With PBEsol ΔSCF on r²SCAN+rVV10 geometries, we obtain for an F atom (in C5HF6O2; bonded to C; one of 6 alike) of reacted hexafluoroacetylacetone (enol) (split into C5HF6O2 (on Cu) and H (on O)) on clean Cu2O(111) surface (θ = 0.81 nm⁻²) (remark: not checked against measurements; another termination may be more stable; the surface is metastable, as it has a lower form; includes a rearrangement of the slab; other products may be lower; less sure, as electrons probably drifted into a level that the hole pulls down) a core-level F 1s binding-energy shift relative to F bonded to C in gaseous Hhfac, a mean over 6 such atoms of -1.45 eV.
Calculations on a pair made of fluorine replacing oxygen and the germanium vacancy in quartz-type GeO2 (charge -1, atom: F with 1 Ge at 1.72 Å, part of the defect) with PBEsol ΔSCF on r²SCAN geometries (remark: such values missed their lab check, which had only other elements) yield a ΔE_B(F 1s) relative to F_O (q = +1) of -2.99 eV.
With r²SCAN ΔSCF on r²SCAN+rVV10 geometries, we obtain for an F atom (in C4F3; bonded to C; F-C 1.30 Å) of reacted hexafluorobutadiene (split into 3 × F (on Al) and C4F3 (on Al and N)) on clean AlN(10-10) surface (θ = 1.08 nm⁻²) (remark: not checked against measurements; other products may be lower) a core-level F 1s binding-energy shift relative to F bonded to C in gaseous C4F6, F-C 1.31 Å of -2.82 eV, an initial-state part of the F 1s shift (relative to F bonded to C in gaseous C4F6, F-C 1.31 Å) of -1.19 eV and a final-state (screening) part of the F 1s shift (relative to F bonded to C in gaseous C4F6, F-C 1.31 Å) of -1.63 eV.
With r²SCAN ΔSCF on r²SCAN+rVV10 geometries, we obtain for an F atom (bonded to Si of the surface) of reacted NF3 (split into F2N (on Ge) and F (on Si)) on OH/H-terminated Si0.5Ge0.5(100) (OH on Si and H on Ge of each dimer, alternating sides along the row) (θ = 0.82 nm⁻²) (remark: not checked against measurements; one random arrangement of the alloy; other products may be lower) a F 1s binding energy shift relative to F bonded to N in gas-phase NF3 of -4.70 eV, a F 1s BE shift, initial-state part (reference: F bonded to N in gas-phase NF3) of -2.58 eV and a core-hole screening part of the F 1s CLS relative to F bonded to N in an isolated NF3 molecule of -2.12 eV.